[LDA] MnAl (P4/mmm), -2.25% uniaxial strain along [001]: calculated bandgap energy = 0.0 eV
[LDA] Sr2Ti2As2OF2 (I4/mmm) (remark: doubtful: it includes the strain energy of another functional's geometry): formation enthalpy = -2.6 eV atom⁻¹
[r²SCAN] HgSnSTe (P2/m), with the lattice vectors of PbSnSTe: average nearest-neighbor distance = 2.990 angstrom, Hg-site bond length averaged over the 6 nearest neighbours = 3.086 angstrom
[r²SCAN+D3(BJ)] Sb2Se2Te (R3m), sheared by +2.4% between the [11-20] and [0001] axes: calculated direct gap Eg,dir = 0.528 eV
[PBEsol+DMFT] Mo-Au compound Mo2Au (I4/mmm), at 5 gigapascals: largest lasting magnetic moment of any d shell in the paramagnetic regime = 0.098 μB, max. instantaneous d moment = 1.770 μB, m*/m_band = 1.118
[PBEsol] FePtNi4 (C2/m): formation enthalpy = -0.1 eV atom⁻¹
[r²SCAN] Zr-Ir-Co compound ZrIrCo (Imma), (010)-plane biaxial strain: -1.5%: D(E) averaged from about 0.2 eV below to about 0.2 eV above EF = 1.083 states/eV per atom, strain energy = 9.879 meV atom⁻¹, mean in-plane stress σ∥ (positive = tensile) = -7.012 GPa
[HSE06] Zr-Ag-Al compound ZrAgAl (P-62m), with the lattice vectors of ZrPtAl: D(E) averaged from about 0.2 eV below to about 0.2 eV above EF = 0.452 states/eV per atom
[PBEsol] Hf (Im-3m): D(E) averaged from about 0.2 eV below to about 0.2 eV above EF = 1.759 states/eV per atom, mean magnitude of the group velocity on the Fermi surface = 4.165 10⁵ m/s
[TPSSh] C8H6O2 (P21/c): calculated bandgap energy = 3.5 eV
[PBEsol] Pt-Cu-Sn compound Pt3CuSn6 (R-3m): formation enthalpy = -0.4 eV atom⁻¹
[r²SCAN] Y-W compound Y2W (I4/mmm), at 4 gigapascals: D(E) averaged from about 0.2 eV below to about 0.2 eV above EF = 1.368 states/eV per atom, mean magnitude of the group velocity on the Fermi surface = 3.576 10⁵ m/s
[PBEsol] GaScO3 (gallium scandium oxide) (R3m): hole effective mass (harmonic mean over directions) = 0.651 m_e
[HSE06+D3] BiTe2Cl4 (P-1): calculated bandgap energy = 1.8 eV
[PBEsol] Rb2SrZn2S4 (C2/m): Sr-site bond length averaged over the 10 nearest neighbours = 3.148 angstrom
[LDA] FeMoO4Cl (P4/nmm): maximum local spin moment = 3.979 μB